Simulation summary

[rev-vdW-DF2] *MoOCl₃ → *MoOCl₂ + *Cl on Mo(110) predosed with aluminum to 14.3 atoms nm⁻², surface cell area 1.12 nm²: Mo-Cl distance in the transition state (breaking bond) = 3.35 Å, magnitude of the transition state's imaginary frequency (rigid slab) = 48 cm-1, net Bader charge on the adsorbate in the transition state = -3.38 e, zero-point correction to the forward barrier = -0.02 eV